| Formula | Symmetry | Functional | Result |
|---|---|---|---|
| CoCu | Cm, no. 8 | PBEsol | net magnetic moment 0.76 μB/atom |
| Ca2Sn2Se3Te3 | Cm | PBE | density of states within about 0.2 eV of the Fermi level 0.108 states/eV per atom |